Computed values

Formula, Space group, Theory, Lowest optical phonon at the zone centre (negative if imaginary) [cm⁻¹]
Cu2NiSn, P4/mmm, HISS, 121.0